Simulation summary

When the initial uptake of HfCl4 with no inhibitor on bare Cu(111) versus α-cristobalite SiO2(101) with 4.9 OCH3 per nm² (P_prec = 10 Pa) is calculated with transition-state theory on r²SCAN+rVV10 (no better than guessing on published processes) (remark: this method missed its lab check on sticking probabilities; first steps on ideal surfaces, not a film's selectivity; the limits are for a further step that takes 1 s or no time; this approach missed its lab check on selectivity; uptake on methoxylated cristobalite may be too high), the lower limit of log10 of the uptake rate on Cu(111) over that on methoxylated cristobalite (150 °C) is 7.7, the lower limit of log10 of the uptake rate on Cu(111) over that on methoxylated cristobalite (250 °C) is 4.3, the lower limit of log10 of the uptake rate on Cu(111) over that on methoxylated cristobalite (350 °C) is 2.0, the upper limit of log10 of the uptake rate on Cu(111) over that on methoxylated cristobalite (150 °C) is 24.5, the upper limit of log10 of the uptake rate on Cu(111) over that on methoxylated cristobalite (250 °C) is 23.4 and the upper limit of log10 of the uptake rate on Cu(111) over that on methoxylated cristobalite (350 °C) is 22.7.